Formula, Functional, Interface distance d_int [Å]
LaGaO3 (010) (orthorhombic perovskite type) covered by Au (001), r2SCAN+rVV10, 1.95
LaOBr (001) (matlockite type) covered by Ag (111), r2SCAN+rVV10, 3.06
TiN (001) (rock salt type) covered by Pb (111), r2SCAN+rVV10, 3.03
KBr (001) (rock salt type) covered by Al3Sc (111), r2SCAN+rVV10, 3.08
Cu3Au(111) on Sr-ended SrVO3(001) (cubic perovskite structure), r2SCAN+rVV10, 3.07
Sn(100) on NaCl(001) (rock salt structure), r2SCAN+rVV10, 3.48
LiCl (001) (rock salt type) covered by Bi (0001), r2SCAN+rVV10, 3.34
SiO2 (111) (α-cristobalite structure) covered by Cu (111), r2SCAN+rVV10, 2.63